DFT results

compound, space group, system, method, remark, isotropic hyperfine constant a(²⁵Mg) [MHz], b(²⁵Mg) = (A∥ − a)/2 [MHz]
MgO, Fm-3m, "Li on Mg's site next to Li on Mg's site, charge 0, spin 1, about D2h symmetry, nucleus: Mg with 6 O at 2.04 to 2.12 Å, 2.1 Å from the atom with the most spin, mean of 4 alike", DD-PBE0 on HSE06 geometries, "HSE06, which gave the structure, may spread the hole too far; the isotropic part lacks core polarization", 1.99, -0.34